LuAlO$_{3}$ (LuAP) [I4/mcm, tetragonal] was studied in r2SCAN, where its enthalpy of formation equals -3.52 eV per atom.